Formula & Symmetry & System & Functional & Result \\
\hline
Cd2Hg2ZnS5 & R3m & -1.5% biaxial strain in the (0001) plane & r²SCAN & E$_{strained}$ − E$_{unstrained}$ 3.287 meV atom⁻¹; mean in-plane stress (negative in compression) -1.444 GPa \\
orthorhombic Pb$_{2}$SeTe & Pmm2, #25 & +2.4% axial strain in the [010] direction & GFN1-xTB (tight binding) & E$_{strained}$ − E$_{unstrained}$ 11.99 meV atom⁻¹; stress along the uniaxial loading direction (positive for tension) 5.481 GPa \\
trigonal CdPb$_{2}$I$_{6}$ & P$\bar{3}$1m, #162 & (0001) plane strained biaxially by -1.5% & rVV10 & E$_{strained}$ − E$_{unstrained}$ 1.847 meV atom⁻¹; mean in-plane stress (negative in compression) -0.489 GPa \\
orthorhombic Ag$_{2}$Ca & Imma, #74 & (010) plane strained biaxially by +1.5% & MACE-MPA-0 (machine-learned potential) & E$_{strained}$ − E$_{unstrained}$ 3.172 meV atom⁻¹; mean in-plane stress (negative in compression) 1.381 GPa \\